Calculated properties

CCSD(T)//ωB97X-D3(BJ) run on gas-phase dissociative electron attachment e⁻ + SiBr(OMe) → Si(OMe)⁻ + Br (remark: not checked against measurements) finished: thermodynamic energy threshold E_thr at 0 K = 3.44 eV
PBE0-D3(BJ)//ωB97X-D3(BJ) run on gas-phase DEA channel PH2(OH) + e⁻ → PH2 + OH⁻ (remark: not checked against measurements) finished: thermodynamic energy threshold E_thr at 0 K = 2.07 eV
B2GP-PLYP-D3(BJ)//ωB97X-D3(BJ) run on gas-phase dissociative electron attachment e⁻ + GaMeEt → GaMe + C2H5⁻ (remark: not checked against measurements) finished: thermodynamic energy threshold E_thr at 0 K = 1.54 eV
r2SCAN-D4//ωB97X-D3(BJ) run on the gas-phase dissociative electron attachment e⁻ + Mo(allyl)3 → Mo(allyl)2⁻ + allyl (remark: not checked against measurements; a ground state's spin is unsure) finished: thermodynamic energy threshold E_thr at 0 K = 1.70 eV
ωB97M-V//ωB97X-D3(BJ) run on gas-phase ion-pair formation e⁻ + RhCp(OH2) → RhCp⁻ + H2O⁺ + e⁻ (remark: not checked against measurements) finished: thermodynamic energy threshold E_thr at 0 K = 12.51 eV
PBE0-D3(BJ)//ωB97X-D3(BJ) run on gas-phase dissociative ionization e⁻ + Sn(NHMe)(NEtMe) → Sn(NEtMe)⁺ + NHMe + 2 e⁻ (remark: not checked against measurements) finished: thermodynamic energy threshold E_thr at 0 K = 8.89 eV
ωB97M-V//ωB97X-D3(BJ) run on gas-phase dissociative electron attachment e⁻ + Ta(NMe2)3 → Ta(NMe2)2 + NMe2⁻ (remark: not checked against measurements) finished: thermodynamic energy threshold E_thr at 0 K = 3.21 eV
ωB97M-V//ωB97X-D3(BJ) run on the gas-phase ion-pair formation e⁻ + SiF(NH3) → Si(NH3)⁺ + F⁻ + e⁻ (remark: not checked against measurements) finished: thermodynamic energy threshold E_thr at 0 K = 8.90 eV
B2GP-PLYP-D3(BJ)//ωB97X-D3(BJ) run on gas-phase dissociative ionization e⁻ + PtMe(cod) → PtMe + cod⁺ + 2 e⁻, cod: 1,5-cyclooctadiene (remark: not checked against measurements) finished: thermodynamic energy threshold E_thr at 0 K = 10.90 eV
B2GP-PLYP-D3(BJ)//ωB97X-D3(BJ) run on dissociative electron attachment to gas-phase FeH2(CO)4 yielding H⁻ and FeH(CO)4 (remark: not checked against measurements) finished: thermodynamic energy threshold E_thr at 0 K = 2.17 eV
B2GP-PLYP-D3(BJ)//ωB97X-D3(BJ) run on gas-phase ion-pair formation e⁻ + AlCl(NMe2) → Al(NMe2)⁺ + Cl⁻ + e⁻ (remark: not checked against measurements) finished: thermodynamic energy threshold E_thr at 0 K = 7.61 eV
PBE0-D3(BJ)//ωB97X-D3(BJ) run on the gas-phase dissociative electron attachment e⁻ + NbS → Nb⁻ + S (remark: not checked against measurements; an atom's spin-orbit lowering may be too small) finished: thermodynamic energy threshold E_thr at 0 K = 4.78 eV
PBE0-D3(BJ)//ωB97X-D3(BJ) run on ionizing collision of an electron with a free RuOF2 molecule producing RuOF + F⁺ + 2e (remark: not checked against measurements; a ground state's spin is unsure) finished: thermodynamic energy threshold E_thr at 0 K = 21.61 eV
B2GP-PLYP-D3(BJ)//ωB97X-D3(BJ) run on the gas-phase dissociative ionization e⁻ + SiCl3(NHtBu) → SiCl3 + NHtBu⁺ (rearranged) + 2 e⁻ (remark: not checked against measurements) finished: thermodynamic energy threshold E_thr at 0 K = 9.39 eV
ωB97M-V//ωB97X-D3(BJ) run on gas-phase dissociative electron attachment e⁻ + PbMe4 → PbMe3 + CH3⁻ (remark: not checked against measurements) finished: thermodynamic energy threshold E_thr at 0 K = 2.42 eV
PBE0-D3(BJ)//ωB97X-D3(BJ) run on dissociative attachment (e + GaBr → Ga + Br⁻, gas phase) (remark: not checked against measurements) finished: thermodynamic energy threshold E_thr at 0 K = 0.91 eV
B2GP-PLYP-D3(BJ)//ωB97X-D3(BJ) run on ionizing collision of an electron with a free WCl4Br molecule producing WCl3Br + Cl⁺ + 2e (remark: not checked against measurements) finished: thermodynamic energy threshold E_thr at 0 K = 15.76 eV
PBE0-D3(BJ)//ωB97X-D3(BJ) run on gas-phase electron-impact dissociative ionization e + W(CO)4(OH2) → W(CO)4⁺ + H2O + 2e (remark: not checked against measurements) finished: thermodynamic energy threshold E_thr at 0 K = 9.36 eV
CCSD(T)//ωB97X-D3(BJ) run on dissociative electron ionisation of an isolated ZrCl(NH2)2 molecule into Zr(NH2)2⁺, atomic chlorine and 2 outgoing electrons (remark: not checked against measurements) finished: thermodynamic energy threshold E_thr at 0 K = 11.51 eV
PBE0-D3(BJ)//ωB97X-D3(BJ) run on the gas-phase dissociative ionization e⁻ + FeCpCl(CO) → FeCp(CO)⁺ + Cl + 2 e⁻ (remark: not checked against measurements; a ground state's spin is unsure) finished: thermodynamic energy threshold E_thr at 0 K = 10.32 eV
r2SCAN-D4//ωB97X-D3(BJ) run on dissociative electron ionisation of an isolated WO(NH2) molecule into W(NH2)⁺, atomic oxygen and 2 outgoing electrons (remark: not checked against measurements) finished: thermodynamic energy threshold E_thr at 0 K = 14.35 eV
PBE0-D3(BJ)//ωB97X-D3(BJ) run on gas-phase dissociative ionization e⁻ + SiF(OEt) → Si(OEt) + F⁺ + 2 e⁻ (remark: not checked against measurements) finished: thermodynamic energy threshold E_thr at 0 K = 23.72 eV
ωB97M-V//ωB97X-D3(BJ) run on the gas-phase dissociative electron attachment e⁻ + MoHF5 → MoF5⁻ + H (remark: not checked against measurements) finished: thermodynamic energy threshold E_thr at 0 K = -2.29 eV
PBE0-D3(BJ)//ωB97X-D3(BJ) run on gas-phase dissociative electron attachment e⁻ + Zr(SiMe3)Cl3 → ZrCl3⁻ + SiMe3 (remark: not checked against measurements; a ground state's spin is unsure) finished: thermodynamic energy threshold E_thr at 0 K = 1.08 eV
ωB97M-V//ωB97X-D3(BJ) run on gas-phase dissociative electron attachment e⁻ + NiCl2(NMe3) → NiCl(NMe3) + Cl⁻ (remark: not checked against measurements; an electronic state is unsure) finished: thermodynamic energy threshold E_thr at 0 K = -0.22 eV
ωB97M-V//ωB97X-D3(BJ) run on dissociative electron ionisation of an isolated IrF5 molecule into IrF4⁺, atomic fluorine and 2 outgoing electrons (remark: not checked against measurements; a ground state's spin is unsure) finished: thermodynamic energy threshold E_thr at 0 K = 14.14 eV
B2GP-PLYP-D3(BJ)//ωB97X-D3(BJ) run on gas-phase DEA channel GeCl4(py) + e⁻ → GeCl4⁻ + py, py: pyridine (remark: not checked against measurements) finished: thermodynamic energy threshold E_thr at 0 K = -1.65 eV
ωB97M-V//ωB97X-D3(BJ) run on gas-phase dissociative electron attachment e⁻ + Ni(CO)(N2) → Ni(N2)⁻ (as loosely held pieces) + CO (remark: not checked against measurements; unsure, as CCSD(T) disagrees; the double hybrid and the other functionals disagree) finished: thermodynamic energy threshold E_thr at 0 K = 1.22 eV
B2GP-PLYP-D3(BJ)//ωB97X-D3(BJ) run on gas-phase electron-impact dissociative ionization e + Co(CO)(NO)(OH2) → Co(NO)(OH2)⁺ + CO + 2e (remark: not checked against measurements; a ground state's spin is unsure) finished: thermodynamic energy threshold E_thr at 0 K = 7.95 eV
ωB97M-V//ωB97X-D3(BJ) run on gas-phase electron-impact dissociative ionization Sb(SiH3)3 + e⁻ → SiH3⁺ + Sb(SiH3)2 + 2e⁻ (remark: not checked against measurements) finished: thermodynamic energy threshold E_thr at 0 K = 10.53 eV
ωB97M-V//ωB97X-D3(BJ) run on gas-phase dissociative electron attachment e⁻ + EtCOOH → CH3CH2CO + OH⁻, parent molecule: propionic acid (remark: not checked against measurements) finished: thermodynamic energy threshold E_thr at 0 K = 2.96 eV
PBE0-D3(BJ)//ωB97X-D3(BJ) run on gas-phase dissociative electron attachment e⁻ + CuCp(C2H4) → Cu(C2H4) + Cp⁻ (remark: not checked against measurements) finished: thermodynamic energy threshold E_thr at 0 K = 2.00 eV